Calculated properties

According to r2SCAN+rVV10, C₁₀H₉BrClNO₂ [P2₁] has an E_hull of 259 meV per atom, an E_coh per atom of 4.87 eV atom⁻¹ and a ρ of 1.94 g/cm³.